DFT results

When the Li-B pair (Li_Ga–B_Ga) in wurtzite gallium nitride in P63mc, hexagonal (charge -1, spin 1/2, about C1 symmetry, nucleus: Ga with 4 N at 1.94 to 2.00 Å, 3.27 Å from the atom with the most spin) is calculated with hybrid DFT (HSE06) (remark: the sign means little, as η is near 1), the nuclear quadrupole coupling constant (NQCC) of gallium-69 is 6.82 MHz and the electric field gradient asymmetry parameter is 0.90.